Calculated properties

With r2SCAN+rVV10, we obtain for Rb2WSe4 in Pnma an energy spacing of the two uppermost valence bands of 0.00 eV.

Calculations on Zn₃PdSr₂ in Fmmm with r2SCAN meta-GGA yield a density of states at the Fermi level of 0.47 per eV per atom.

With r2SCAN meta-GGA, we obtain for AlGd₃C in Pm3̄m a calculated Eg of 0.0 eV.

With r2SCAN meta-GGA, we obtain for Hg₃Tm in P6₃/mmc a shear modulus μ of 16.9 GPa, an E-modulus of 47.1 GPa, a Poisson ratio (ν) of 0.39, a calculated density of 14.1 g/cm3, a bulk modulus −V(∂P/∂V) of 72.5 GPa and an A^U of 0.90.

Calculations on Au₂Ca₄Sr in P2₁/m with r2SCAN meta-GGA yield an EFG Vzz (Sr) of 2.71 ×10²¹ V/m², an asymmetry parameter of the electric field gradient at Sr of 0.64, an unsigned quadrupole coupling constant (QCC) of Sr of 20.0 MHz and a highest zero-field quadrupole resonance frequency of the Sr nuclei of 3.22 MHz.

With r2SCAN meta-GGA, we obtain for Li2CuNbS4 in Pmn21 an EFG Vzz (Li) of -0.035 ×10²¹ V/m², an asymmetry parameter of the electric field gradient at Li of 0.93, an unsigned quadrupole coupling constant (QCC) of Li of 0.034 MHz, a highest zero-field quadrupole resonance frequency of the Li nuclei of 0.019 MHz, an EFG Vzz (Cu) of 1.81 ×10²¹ V/m² and an asymmetry parameter of the electric field gradient at Cu of 0.09.

Calculations on NiFeP₂O₈ in P2₁/m with r2SCAN+U yield a CBM effective mass of 1.90 m0.

Calculations on LaRh6GeSi3 in P-6m2 with r2SCAN meta-GGA yield a density of states at the Fermi level of 0.32 per eV per atom.

With r2SCAN meta-GGA, we obtain for RbPuO3Cl in P21/m an energy above the hull (EAH) of 5 meV/atom, a cohesive energy (E_coh) of 4.83 eV atom⁻¹, a calculated density of 5.46 g/cm3 and a formation enthalpy with spin-orbit coupling of -2.591 eV atom⁻¹.

Calculations on Ta4MoC4 in I4/m with r2SCAN meta-GGA yield an unsigned quadrupole coupling constant (QCC) of Mo of 2.00 MHz, a highest zero-field quadrupole resonance frequency of the Mo nuclei of 0.600 MHz, an EFG Vzz (C) of -0.39 ×10²¹ V/m² and an asymmetry parameter of the electric field gradient at C of 0.38.

Calculations on Bi₄PtPd₃ in Cm with r2SCAN meta-GGA yield a shortest Pd–Pt distance of 2.85 Å, a shortest Pt–Bi distance of 2.86 Å and a shortest Pd–Bi distance of 2.88 Å.

With r2SCAN meta-GGA, we obtain for Sn₄GaZn₃Sr₂ in P4̄m2 an unsigned quadrupole coupling constant (QCC) of Ga of 20.0 MHz and a highest zero-field quadrupole resonance frequency of the Ga nuclei of 10.0 MHz.

Calculations on Ga₂AgPdSr in P4/nmm with r2SCAN meta-GGA yield a plasma frequency of 5.37 eV, a root mean square (RMS) electron velocity on the Fermi surface of 6.94 ×10⁵ m/s, a ρ0 × λ of 12.9 ×10⁻¹⁶ Ω m², a smallest intraband plasma frequency of 3.88 eV, a largest principal plasma frequency of 5.98 eV and a resistivity–mean free path product along the best axis of 10.3 ×10⁻¹⁶ Ω m².

Calculations on In₂CoLa₆ in C2/m with r2SCAN meta-GGA yield a reflectance trough wavelength of 420 nm and a R_min at the reflectivity dip of 48 %.

With r2SCAN meta-GGA, we obtain for strontium nitride fluoride in R3m a N 2p PDOS per atom integrated over occupied states of 4.9, a VBM-referenced center of mass of the occupied N 2p partial DOS of -0.36 eV, a F 2p PDOS per atom integrated over occupied states of 5.8 and a VBM-referenced center of mass of the occupied F 2p partial DOS of -5.79 eV.

With r2SCAN+U, we obtain for U₃Rb₄Si₄O₁₇ in C2/m an EFG Vzz (Si) of 1.97 ×10²¹ V/m² and an asymmetry parameter of the electric field gradient at Si of 0.51.

With r2SCAN meta-GGA, we obtain for Zr₃ScC₄ in P2/c an avg. Bader charge (Sc) of 1.74 e, an avg. Bader charge (Zr) of 2.00 e and an avg. Bader charge (C) of -1.93 e.

Calculations on InYTeSe in R3m with r2SCAN+rVV10 yield an energy spacing of the two uppermost valence bands of 1.10 eV.

With r2SCAN meta-GGA, we obtain for LaPdCuGe2 in P4/nmm a La 5d PDOS per atom integrated over occupied states of 2.2, an occupied La 5d band center relative to the Fermi level of -2.55 eV, a La 4f PDOS per atom integrated over occupied states of 0.2, an occupied La 4f band center relative to the Fermi level of -1.80 eV, a Pd 4d PDOS per atom integrated over occupied states of 9.2 and an occupied Pd 4d band center relative to the Fermi level of -3.84 eV.

Calculations on Zn₂Na₂O₃ in P2₁/c with r2SCAN meta-GGA yield a CBM effective mass of 0.29 m0.

Calculations on AuRhMg₃ in Cmcm with r2SCAN meta-GGA yield an imaginary dielectric function ε2 (interband only) at 0.5 eV of 58, an imaginary dielectric function ε2 (interband only) at 0.75 eV of 38, an imaginary dielectric function ε2 (interband only) at 1 eV of 30, an imaginary dielectric function ε2 (interband only) at 1.25 eV of 19, an imaginary dielectric function ε2 (interband only) at 1.5 eV of 14 and an imaginary dielectric function ε2 (interband only) at 2 eV of 11.

With r2SCAN meta-GGA, we obtain for Ag5Au7 in C2/m a plasma frequency of 7.41 eV, a root mean square (RMS) electron velocity on the Fermi surface of 12.0 ×10⁵ m/s, a ρ0 × λ of 11.0 ×10⁻¹⁶ Ω m², a smallest intraband plasma frequency of 7.08 eV, a largest principal plasma frequency of 7.63 eV and a resistivity–mean free path product along the best axis of 10.5 ×10⁻¹⁶ Ω m².

With r2SCAN meta-GGA, we obtain for Sc₄SiSe₂S in P2/m a plasma frequency of 3.88 eV, a root mean square (RMS) electron velocity on the Fermi surface of 5.44 ×10⁵ m/s, a ρ0 × λ of 18.6 ×10⁻¹⁶ Ω m², a smallest intraband plasma frequency of 3.27 eV, a largest principal plasma frequency of 4.34 eV and a resistivity–mean free path product along the best axis of 15.5 ×10⁻¹⁶ Ω m².

With r2SCAN meta-GGA, we obtain for Rh₂TmGe₂ in I4/mmm a volume-normalized absorption cross section of a small nanosphere in water (400–700 nm) of 20 μm²/μm³ and a volume-normalized absorption cross section of a small nanosphere in water (700–1350 nm) of 5.2 μm²/μm³.